| crystal | space group | case | functional | remark | enthalpy of formation [eV/atom] |
|---|---|---|---|---|---|
| Ga3AlN2AsP | Cm | - | PET-OMat-S (machine-learned potential) | - | -0.31 |
| α-tin monoxide | #129 | two-dimensional (2D) nanosheet, 1-layer slab | PBE+D3(BJ) | - | -1.22 |
| NiPd | P-3m1 | - | SevenNet-0 (machine-learned potential) | - | 0.09 |
| trigonal NiCdZnSn | #156 | - | GGA-PBE | doubtful: it includes the strain energy of another functional's geometry | 0.03 |